{"formula": "Ni(001)/MgTiO3(0001) interface", "xc": "r2SCAN+rVV10", "spacing [Å]": 2.05}
{"formula": "Cmc21 Si2N2O(110) on Pmc21 AlGaN2(010) [wurtzite (10-10)]", "xc": "r2SCAN+rVV10", "work of separation [J/m²]": 1.74, "shortest distance across [Å]": 1.77, "interface dipole [eV]": 0.60}
{"formula": "tetragonal TiAl(110)/trigonal La2O2Se(01-11) stack", "xc": "r2SCAN+rVV10", "remark": "this method failed a lab check: work of separation", "work of separation [J/m²]": 1.42}
{"formula": "Pmc21 ScAlN2(110) [wurtzite (10-10)] on R-3m RbLaO2(0001)", "xc": "r2SCAN+rVV10 with HSE06 band edges", "valence offset (film less substrate) [eV]": -2.16, "conduction offset (film less substrate) [eV]": -2.70}
{"formula": "P-4m2 Si3Ge(112) [diamond structure (110)] on F-43m CdSe(110)", "xc": "r2SCAN+rVV10", "work of separation [J/m²]": 1.21, "shortest distance across [Å]": 2.32, "interface dipole [eV]": 0.75}
{"formula": "cubic Cu3TaS4(110) grown on orthorhombic Sr3P4(010)", "xc": "r2SCAN+rVV10 with HSE06 band edges", "valence offset (film less substrate) [eV]": -1.47, "conduction offset (film less substrate) [eV]": -0.12}
{"formula": "NiAs-type RhTe(10-10)/orthorhombic Sr2In2O5(100) Schottky contact", "xc": "r2SCAN+rVV10 with HSE06 band edges", "remark": "this method failed a lab check: a barrier's change between two metals on one substrate", "electron barrier [eV]": 0.13, "hole barrier [eV]": 2.17}
{"formula": "bilayer with ZrSe2 on top of HfSeS", "xc": "r2SCAN+rVV10 with HSE06 band edges", "electron barrier from the lower sheet into the upper [eV]": -0.179}
{"formula": "1T-PtTe2(0001)/tetragonal PdSe(100) stack", "xc": "r2SCAN+rVV10", "remark": "this method failed a lab check: work of separation", "work of separation [J/m²]": 0.76}
{"formula": "Ag(001) on LaScO3(001) (orthorhombic perovskite structure)", "xc": "r2SCAN+rVV10", "spacing [Å]": 2.33}
{"formula": "pyrite-type PdAs2(111)/rhombohedral SnSb2Te4(0001) stack", "xc": "r2SCAN+rVV10", "shortest distance across [Å]": 2.67, "interface dipole [eV]": 0.17}
{"formula": "tetragonal HfO2(101)/orthorhombic Y3TaO7(110) stack", "xc": "r2SCAN+rVV10", "work of separation [J/m²]": 3.32, "shortest distance across [Å]": 2.01, "interface dipole [eV]": 0.63}
{"formula": "TiAl(101) on LaAlO3(11−20) (rhombohedral perovskite structure)", "xc": "r2SCAN+rVV10", "spacing [Å]": 1.40}
{"formula": "manganese in ruthenium", "xc": "r2SCAN", "slope of the stacking-fault energy [mJ/m² per at.%]": -16.922, "stacking-fault energy of the pure metal [mJ/m²]": 702.062, "volume added per dissolved atom [Å³]": -0.352}
{"formula": "a-Al0.5Hf0.5O1.5N0.17/4H-SiC interface", "xc": "r2SCAN", "remark": "a learned potential made the glass", "insulator density [g/cm³]": 6.534, "insulator's optical permittivity": 3.666}
{"formula": "tetragonal ScVO4(101) grown on cubic GaP(110)", "xc": "r2SCAN+rVV10 with HSE06 band edges", "valence offset (film less substrate) [eV]": -2.72, "conduction offset (film less substrate) [eV]": -0.79}